## Y5Hf3N8 in R-3m
DFT (PBEsol) results
density: 8.72 g/cm³
energy above competing phases: 4 meV/atom
states at Fermi level: 0.21 per eV per atom